Formula & Case & Theory & Result \\
\hline
second intermediate in the aqueous cleavage of the Si-N bond of Si(OSi(OH)3)(OH)2-NHSiH3 (a cluster model of nitride with silica on it) by OH⁻ with N(CH3)4⁺ & 3 further explicit waters, etchant at 1 mol/L, its parts already together, associative path; at this point: adduct & ωB97M-V/SMD//B3LYP-D4 & Si-N Wiberg bond order (bond to the leaving group) 0.37; intrinsic atomic orbital charge on the central Si 1.86 e; intrinsic atomic orbital charge on the leaving N -0.94 e \\
fifth transition state in the aqueous cleavage of the Si-N bond of SiF3-N(SiH3)2 (a cluster model of silicon nitride) by HF & 6 further explicit waters, etchant at 1 mol/L, associative path; at this point: Si-N breaks & ωB97M-V/SMD//B3LYP-D4 & Si-N Wiberg bond order (bond to the leaving group) 0.07; intrinsic atomic orbital charge on the central Si 2.02 e; intrinsic atomic orbital charge on the leaving N -1.17 e \\
the second intermediate in the aqueous cleavage of the Si-N bond of SiF3-NHSiH3 (a cluster model of silicon nitride) by HF2⁻ & 6 further explicit waters, etchant at 1 mol/L, associative path; at this point: adduct & ωB97M-V/SMD//B3LYP-D4 & Si-N Wiberg bond order (bond to the leaving group) 0.72; intrinsic atomic orbital charge on the central Si 1.95 e; intrinsic atomic orbital charge on the leaving N -1.19 e; Si-O Wiberg bond order (new bond) 0.70 \\
second intermediate species in Si–N bond rupture through attack of OH⁻ on SiF3-NHSiH3 (a molecular model of silicon nitride) in aqueous medium & 4 further explicit waters, etchant at 1 mol/L, associative path; at this point: adduct & ωB97M-V/SMD//B3LYP-D4 & Si-N Wiberg bond order (bond to the leaving group) 0.44; intrinsic atomic orbital charge on the central Si 1.98 e; intrinsic atomic orbital charge on the leaving N -0.96 e; Si-O Wiberg bond order (new bond) 0.83 \\
second transition state in the aqueous cleavage of the Si-N bond of Si(NH2)3-N(SiH3)2 (a cluster model of silicon nitride) by H2O2 (keeping its O-O bond) & 3 further explicit waters, etchant at 1 mol/L, associative path; at this point: H transfer & ωB97M-V/SMD//B3LYP-D4 & Si-N Wiberg bond order (bond to the leaving group) 0.65; intrinsic atomic orbital charge on the central Si 1.70 e; intrinsic atomic orbital charge on the leaving N -1.34 e \\
third transition state for cleavage of the Si-N bond of Si(CH2SiH3)(OH)2-NHSiH3, a cluster model of SiCN, by OH⁻ in the presence of N(CH3)4⁺ in aqueous solution & 3 further explicit waters, etchant at 1 mol/L, its parts already together, associative path; at this point: Si-N breaks & ωB97M-V/SMD//B3LYP-D4 & Si-N Wiberg bond order (bond to the leaving group) 0.19; intrinsic atomic orbital charge on the central Si 1.79 e; intrinsic atomic orbital charge on the leaving N -0.97 e \\
first transition state in the aqueous cleavage of the Si-N bond of Si(CH3)2(NH2)-NHSiH3 (a cluster model of SiCN) by two HF & 3 further explicit waters, etchant at 1 mol/L, its parts already together, associative path; at this point: Si-F forms and H transfer & ωB97M-V/SMD//B3LYP-D4 & Si-N Wiberg bond order (bond to the leaving group) 0.79; intrinsic atomic orbital charge on the central Si 1.59 e; intrinsic atomic orbital charge on the leaving N -1.15 e; Si-F Wiberg bond order (forming bond) 0.15 \\
the third transition state in the aqueous cleavage of the Si-N bond of SiF3-N(CH3)2 (a cluster model of SiCN) by HF with H3O⁺ & 3 further explicit waters, etchant at 1 mol/L, its parts already together, associative path; at this point: Si-N breaks and H transfer & ωB97M-V/SMD//B3LYP-D4 & Si-N Wiberg bond order (bond to the leaving group) 0.12; intrinsic atomic orbital charge on the central Si 2.04 e; intrinsic atomic orbital charge on the leaving N -0.52 e \\
the second intermediate in the aqueous cleavage of the Si-N bond of Si(NHSiH3)2(NH2)-NHSiH3 (a cluster model of silicon nitride) by OH⁻ with N(CH3)4⁺ & 3 further explicit waters, etchant at 1 mol/L, its parts already together, associative path; at this point: adduct & ωB97M-V/SMD//B3LYP-D4 & Si-N Wiberg bond order (bond to the leaving group) 0.34; intrinsic atomic orbital charge on the central Si 1.70 e; intrinsic atomic orbital charge on the leaving N -0.96 e; Si-O Wiberg bond order (new bond) 0.57 \\
the third transition state in the aqueous cleavage of the Si-N bond of Si(OSiH3)2(NH2)-NHSiH3 (a cluster model of silicon oxynitride) by water (helped by NH3) & 3 further explicit waters, etchant at 1 mol/L, associative path; at this point: H transfer & ωB97M-V/SMD//B3LYP-D4 & Si-N Wiberg bond order (bond to the leaving group) 0.76; intrinsic atomic orbital charge on the central Si 1.78 e; intrinsic atomic orbital charge on the leaving N -1.17 e \\
second transition state in the aqueous cleavage of the Si-N bond of Si(NHSiH3)(OH)2-NHSiH3 (a silicon nitride cluster model) by HF with H3O⁺ & 3 further explicit waters, etchant at 1 mol/L, its parts already together, associative path; at this point: H transfer & ωB97M-V/SMD//B3LYP-D4 & Si-N Wiberg bond order (bond to the leaving group) 0.43; intrinsic atomic orbital charge on the leaving N -0.94 e \\
transition state of the first step of aqueous silicon–nitrogen bond cleavage by H3PO4 in the silicon nitride model compound Si(OH)3–NHSiH3 & 4 further explicit waters, etchant at 1 mol/L, associative path; at this point: Si-O forms & ωB97M-V/SMD//B3LYP-D4 & Si-N Wiberg bond order (bond to the leaving group) 0.51; intrinsic atomic orbital charge on the central Si 1.87 e; intrinsic atomic orbital charge on the leaving N -0.95 e; Si-O Wiberg bond order (forming bond) 0.18 \\